First-principles data

1. monoclinic HfO2 [P21/c], vacancy of Hf next to interstitial H, charge -3: DFT (r2SCAN) Q_O (Bader, single atom at r = 3.8 Å from the defect centre) -1.36 e, Q_Hf (Bader, single atom at r = 3.9 Å from the defect centre) 2.64 e
2. gas-phase reaction Si(SH)4 → Si(SH)3 + SH: ωB97M(2)//PBE0-D3(BJ) (remark: not checked against measurements) BDE at 298 K 366.9 kJ/mol
3. ion-pair production in the gas phase (e + [GaBr3]2 → GaBr3⁺ + GaBr3⁻ + e): ωB97M-V//ωB97X-D3(BJ) (remark: not checked against measurements) thermochemical threshold at 0 K 9.24 eV
4. second transition state of water attack on the SiO2 model cluster Si(OH)3-OSi(OH)3 in aqueous solution (Si–O cleavage pathway), 1 further explicit water, in pure water, associative path; at this point: Si-O breaks and 2 H transfers: B3LYP-D4/C-PCM r(Si–O_leaving) 1.803 Å, abs(ν_imag) 207 cm^-1
5. monoclinic ZrO2 [P21/c], palladium at the zirconium position, in its lowest form at each charge: hybrid DFT (HSE06) (remark: not checked against measurements) ε(-/2-) − E_v 2.37 eV, linear pressure coefficient of ε(-1/-2) − E_VBM 13 meV/GPa, pressure derivative of the (-1/-2) level depth below the conduction-band minimum -16 meV/GPa
6. transition state of the gas-phase ligand exchange Nb((CH3)3CN)(N(CH3)2)3 + AlH3 → NbH((CH3)3CN)(N(CH3)2)2 + AlH2(N(CH3)2), singlet path, step 2 of 2: ωB97X-D3(BJ) scissile Nb–N bond distance 2.26 Å, Nb-N Mayer bond order (bond broken by the reaction) 0.40, scissile Al–H bond distance 1.95 Å, Al-H Mayer bond order (bond broken by the reaction) 0.29, r(Nb–H) for the bond made in the reaction 1.84 Å, niobium-hydrogen bond order from Mayer analysis for the bond that the reaction forms 0.68
7. Cu_3 on TiN(111) whose next N layer is fully replaced by O, lowest form found, unreacted with the surface: DFT (PBEsol) (remark: the same calculation in r2SCAN+rVV10 missed its lab check; an idealized termination) energy released per atom when isolated adatoms aggregate into the cluster (positive if exothermic) 0.44 eV, single-atom removal energy, referenced to an isolated adatom on the surface 1.52 eV, energy per atom relative to the bulk metal 1.63 eV, cluster binding energy per atom with respect to atoms in vacuum (> 0 if bound) 2.45 eV
8. borophosphosilicate glass (BPSG) with 3 B and 2 P atoms per 14 Si atoms (Si28B6P4O75 cell), reaction B-O + HCl → B-Cl + H-O of one molecule with one B-O bond, lowest found in a search over such bonds: rev-vdW-DF2 on r²SCAN+rVV10 geometries (remark: the same calculation in r2SCAN+rVV10 missed its lab check on reaction energies; the glass is a bond-switching model; the attacked bond doesn't fully break) E(product) − E(empty glass) − E(free molecule) -0.42 eV
9. Ru(0001)-(2×2) with 0.25 ML of O in hcp sites, C atom (bonded to 3 H and C; one of 3 alike) of intact adsorbed (2,4-dimethylpentadienyl)(ethylcyclopentadienyl)ruthenium, coverage 0.99 per nm²: PBEsol ΔSCF on r²SCAN+rVV10 geometries (remark: its lab check passed, but had no case like this; the hole is probably overscreened in this small cell) C 1s core-electron binding energy (CEBE) from E_F on a scale anchored to one measured line 284.79 eV
10. an isolated pair of neutral Rb and Pt atoms, lowest electronic state found: scalar-relativistic r²SCAN energy of the highest occupied orbital at an internuclear distance of 0.35 Å -3.34 eV, energy of the highest occupied orbital at an internuclear distance of 0.4 Å -3.70 eV, energy of the highest occupied orbital at an internuclear distance of 0.45 Å -2.46 eV, energy of the highest occupied orbital at an internuclear distance of 0.5 Å -2.07 eV, energy of the highest occupied orbital at an internuclear distance of 0.6 Å -2.64 eV, energy of the highest occupied orbital at an internuclear distance of 0.7 Å -2.36 eV
11. CH3CH2CH3 adsorbed on the Rh (211) facet: detailed balance with unit sticking on r²SCAN+rVV10//rev-vdW-DF2 (remark: the same calculation in rev-vdW-DF2 missed its lab check on binding energies; the slab's lower magnetic state isn't used) log10 k_des (s⁻¹) at 200 °C 7.9, log10 k_des (s⁻¹) at 300 °C 9.2, log10 k_des (s⁻¹) at 400 °C 10.1
12. amorphous multicomponent oxide with In, Ga and Zn cations in a mole ratio of 2:2:1, Ga atom (with a share of the trapped electrons; neighbours O at 1.89, 1.90 and 1.90 Å; nearest metal In at 2.59 Å; 2.83 Å from the defect) at interstitial H (charge -1; as a hydroxyl; nearest metals Zn at 2.3 Å, Zn at 2.4 Å, Ga at 2.7 Å, Zn at 2.7 Å and Ga at 2.7 Å): r²SCAN ΔSCF (remark: not checked against measurements; a learned potential made the glass; the structure isn't a minimum in HSE06; metals trap two of the electrons, and in HSE06 such forms are almost never as stable as charge +1; without the cell's charged background, about 0.2 eV higher per unit of positive charge) Ga 2p XPS binding energy shift vs. the mean over Ga atoms in the defect-free film -0.51 eV
13. amorphous indium zinc oxide with an atomic In:Zn ratio of 1:3, O atom (bonded to 1 In and 3 Zn; 3.11 Å from the defect) at interstitial H (charge -1; as a hydroxyl; nearest metals In at 2.4 Å, Zn at 2.5 Å, Zn at 2.6 Å, Zn at 2.8 Å and Zn at 2.9 Å): DFT (r2SCAN) (remark: not checked against measurements; a learned potential made the glass; it may ionize in a larger cell; metals trap two of the electrons, and in HSE06 such forms are almost never as stable as charge +1; includes a lasting rearrangement of the glass; without the cell's charged background, about 0.2 eV higher per unit of positive charge; with the core hole its sign may differ) initial-state O 1s core-level shift (CLS) from the mean O binding energy in the defect-free film 0.10 eV, defect-induced initial-state shift in the O 1s binding energy of the same atom -0.36 eV
14. gas-phase ion-pair formation e⁻ + HfCl3(NEt2) → HfCl2(NEt2)⁺ (rearranged) + Cl⁻ + e⁻: B2GP-PLYP-D3(BJ)//ωB97X-D3(BJ) (remark: not checked against measurements) thermochemical threshold at 0 K 8.12 eV
15. 4H-SiC [P63mc], Cu on Si's site, 4H polytype, charge -2, spin 1/2, on the hexagonal site of Si, about Cs symmetry, nucleus: Cu with 4 C at 2.01 to 2.05 Å, part of the defect and with the most spin: r²SCAN on HSE06 geometries (remark: transition-metal guests' couplings missed their lab check; the orbital term is left out, and may be large) ⁶³Cu anisotropic hyperfine constant b (A∥ = a + 2b) -135 MHz
16. substitutional antimony on an titanium site in a-Ti42C17N41, mean over sites: PBEsol on r²SCAN geometries (remark: not checked against measurements; a learned potential made the glass; some hops differ from the host atom's; sites were chosen for an easy hop of the host's atom) energy gained on bringing a Ti vacancy from far away to a neighbouring site 0.85 eV, Q − Q_self for the vacancy hop, with Ti as the self-diffusing atom (barrier difference less binding) -1.40 eV
17. Ga1 In1 O4 Zn1 [P2/m], cobalt at the gallium position, with its cations ordered, net spin 3 μB at charge +1 and 4 μB at charge 0: DD-r²SCAN + one-dimensional multiphonon theory with HSE06 coupling (remark: the spin is unsure; from an extrapolated curve; other routes probably dominate; such values missed their lab check badly, and real capture can be far faster) direct MPE hole capture cross section at 300 K (initial charge 0) 8.3e-17 cm²
18. a Si dangling bond (backed by three N) near the interface of SiO2 on Si3N4, 2.0 Å into the amorphous Si3N4 from interface 1: TASK (remark: one site in one model; shallow levels aren't counted) thermodynamically stable charge state with E_F at the valence band maximum of amorphous Si3N4 1 e, q(E_F = E_CBM), a-Si3N4 -1 e
19. one Ge-for-Si substitution 5.6 Å deep in ZrSi2(021) with Si termination, axes c < a < b: r²SCAN+rVV10 on rescaled rev-vdW-DF2 geometries (remark: the same calculation in rev-vdW-DF2 missed its lab check on pure metals) substitution energy of Ge for Si relative to bulk Ge and bulk Si 0.12 eV
20. Mg1 O1 [Fm-3m], aluminum hopping between interstitial positions, path: the lowest for long-range travel, charge +3: DFT (r2SCAN) (remark: not checked against measurements) E_mig 1.22 eV, migration volume ΔV_m = ∂E_m/∂P 0.2 Å^3, slope of migration energy vs. tensile biaxial strain in the (001) plane -3 meV/%, (∂E_m/∂ε)_min over orientations, uniaxial stress along [110], tension positive -12 meV/%, (∂E_m/∂ε)_max over orientations, uniaxial stress along [110], tension positive 9 meV/%
21. Br + Re system (two neutral atoms in free space), lowest electronic state found, spin-unrestricted: scalar-relativistic r²SCAN mean-square total spin ⟨S²⟩ at a distance of 0.8 Å 2.01, mean-square total spin ⟨S²⟩ at a distance of 0.9 Å 2.01, mean-square total spin ⟨S²⟩ at a distance of 1 Å 2.03, mean-square total spin ⟨S²⟩ at a distance of 1.1 Å 0.00, mean-square total spin ⟨S²⟩ at a distance of 1.2 Å 0.00, mean-square total spin ⟨S²⟩ at a distance of 1.3 Å 0.00
22. bare Mo(110) slab, reaction Mo(PhEt)2 → Mo(PhEt)* + PhEt* (Mo(PhEt)2 = bis(ethylbenzene)molybdenum) at a full inhibitor layer of aniline (bound by aniline → C6H6N* + ½ H2; 2.6 per nm²), 1.54 nm² cell, gas at 10 Pa: transition-state theory on rev-vdW-DF2//r²SCAN+rVV10 (remark: not checked against measurements; a structure isn't fully relaxed; from a constrained structure, not a true saddle; its electronic state is in doubt; the final products' energy is unknown; the inhibitors move aside, over an unknown barrier; with estimated vibrations) log10 of the net turnover frequency in s⁻¹ at 150 °C, neglecting competing reactions -66.4, log10 of the net turnover frequency in s⁻¹ at 250 °C, neglecting competing reactions -53.9, log10 of the net turnover frequency in s⁻¹ at 350 °C, neglecting competing reactions -45.4
23. adsorbate-free Ge(100) with buckled Ge-Ge dimers in a p(2×2) arrangement, C atom (bonded to 2 C and O) of intact adsorbed acetylacetone (enol), coverage 0.78 per nm²: PBEsol ΔSCF on r²SCAN+rVV10 geometries (remark: not checked against measurements; less sure, as electrons probably drifted into a level that the hole pulls down) shift in carbon 1s binding energy from that of carbon bonded to O and 2 C in gaseous acetylacetone at heavy-atom distances of 1.25, 1.43 and 1.50 Å -2.47 eV
24. thermally activated ALD of IrSi using Ir(C5H5)(C2H4)2/SiH3N(CH3)2 cycles on IrSi(011) terminated by silicon (cell edges b < a < c), doses: 10 Pa for 2 s then 100 Pa for 10 s, with 5 s purges: a mean-field microkinetic model on rev-vdW-DF2 (worse than guessing on published processes) (remark: this model missed its lab check; growth from the precursor alone may be false; the model has no sink for the precursor's carbon, so any that stays limits growth; no growth of IrSi, with solid SiC favoured; that may be false, as this functional puts deposition too far uphill) net growth per cycle of iridium at a deposition temperature of 100 °C 0.00 atoms/nm², net growth per cycle of silicon at a deposition temperature of 100 °C 0.00 atoms/nm²
25. reaction Cu(P(CH3)3)* → Cu* + P(CH3)3* on Al-terminated θ-CuAl2(001) precovered with 10.9 Al per nm², 1.46 nm² cell: harmonic transition-state theory on r²SCAN+rVV10//rev-vdW-DF2 (remark: the same calculation in rev-vdW-DF2 missed its lab check on clean surfaces' barriers) log10 of the forward rate constant in s⁻¹ at 200 °C 4.9, log10 of the forward rate constant in s⁻¹ at 300 °C 6.3, log10 of the forward rate constant in s⁻¹ at 400 °C 7.3, log10 of the reverse rate constant in s⁻¹ at 300 °C, per site at unit coverages 5.6
26. gas-phase dissociative ionization e⁻ + 4-CF3C6H4NH2 → C6H6N (SMILES Nc1cc[c]cc1) + CF3⁺ + 2 e⁻, parent molecule: 4-(trifluoromethyl)aniline: B2GP-PLYP-D3(BJ)//ωB97X-D3(BJ) (remark: this method's mean absolute error is over its lab check's limit) thermochemical threshold at 0 K 13.89 eV
27. wurtzite CdSe, arsenic at the cadmium position, with the pure elements as reservoirs: hybrid DFT (HSE06) (remark: not checked against measurements) E_form (E_F at midgap) 2.25 eV, thermodynamically stable charge state at E_F = E_VBM + E_g/2 1 e, formation energy at the VBM for charge state +2 1.36 eV, formation energy at the VBM for charge state +1 1.46 eV
28. gas-phase reaction SiH3Ph → SiH2 + C6H6: CCSD(T)//PBE0-D3(BJ) (remark: not checked against measurements) enthalpy of activation, ΔH‡, at T = 298 K for one step 279.1 kJ/mol
29. P + Ir system (two neutral atoms in free space), lowest electronic state found, relative to the separate atoms: scalar-relativistic MP2 (remark: not checked against measurements; lacks spin-orbit coupling, which matters here) energy relative to the separated atoms at R = 1.5 Å 4.332 eV, energy relative to the separated atoms at R = 1.6 Å -0.452 eV, energy relative to the separated atoms at R = 1.8 Å -4.859 eV, energy relative to the separated atoms at R = 2 Å -5.732 eV
30. interstitial H in a stack of amorphous SiO2 between Mo(110) electrodes with 1.8 more O per nm², 1.0 Å from the electrode's outer plane at interface 1, 8.9×10¹³ per cm²: LAK (remark: one site in one model) number of electrons transferred from the defect to the electrode (Bader) -0.50, Bader charge on H -0.52 e
31. amorphous In-Ga-Zn oxide (In:Ga:Zn = 1:1:2), O atom (bonded to 1 In, 1 Ga and 2 Zn at 1.90 to 2.48 Å), defect-free, quenched sample 5: LAK on r²SCAN geometries (remark: such values missed their lab check; a learned potential made the glass) ¹⁷O quadrupolar coupling constant C_Q 2.78 MHz
32. monoclinic ZrO2, space group P21/c, with Ti substituted on 6.25% of the cation sublattice, clamped to the polar phase's (001) plane at +3% biaxial strain, in its own lowest orientation, one quasi-random Zr30Ti2O64 cell: HSE06 on r²SCAN+rVV10 geometries (remark: not checked against measurements) calculated band gap E_g (counting any defect levels) 4.72 eV